Computed values

formula	space group	system	method	remark	result
TlCoB2O6	#148	rhodium-for-cobalt substitution, 1 in 4	PBEsol	-	ΔE_sub 0.62 eV
Zr6GaBi	#200	germanium-for-gallium substitution, 1 in 4	r²SCAN	-	mean density of states in a window of roughly ±0.4 eV centred on EF 1.163 states/eV per atom
Rb2NaZrOF5	#107	(100) surface plane, 6.1 Å film	HSE06	-	E_vac − E_CBM 1.49 eV
Sb2STe2	P2/m	sheet, 2 layers	HSE06+D3	-	calculated band gap Eg 0.65 eV
Ta3Te2	I4/mmm	sheet, 2 layers	r2SCAN+D3(BJ)	-	vacuum work function 3.70 eV
LaUW2B8	#38	-	PET-OMat-S (machine-learned potential)	-	bulk modulus K 220 GPa
Zn2Ti3O8	#12	-	B3PW91	-	calculated widest DOS gap near the Fermi level EF 4.195 eV; calculated electronic gap between occupied and empty levels 4.195 eV
BeSiSb2	#122	(110) surface plane, 12.3 Å film	LDA	doubtful: it includes the strain energy of another functional's geometry	surface energy 0.92 J m-2
CaAu2Al	#194	-	r2SCAN+rVV10	-	mean density of states in a window of roughly ±0.4 eV centred on EF 0.366 states/eV per atom
Hf5MoFe4	P4/mmm	(110) surface, 8.8 Å film	HSE06	-	net spin moment 0.68 μB per atom
Sc2Ni6B	Fm-3m	(111) surface, 17.3 Å film	PBEsol	-	vacuum work function 4.53 eV
Mg5S4Se	I4/mmm	Ca substituting for Mg (next to 2 S and 4 Se), 1 in 25	r2SCAN+D4	-	calculated widest DOS gap near the Fermi level EF 3.302 eV; calculated electronic gap between occupied and empty levels 3.302 eV
strontium dioxide (SrO2)	#63	(100) surface plane, 5.2 Å film	HSE12	-	calculated band gap Eg 4.35 eV
LaCuO3	#57	(010) surface plane, 19.0 Å film	HSE06	-	calculated band gap Eg 1.94 eV
Sc5MnCu4	#123	-	PBEsol	-	bulk modulus K 95 GPa
Sr4Pt2Pd	#166	-	vdW-DF-C09	-	average volume per atom 26.8 Å3/atom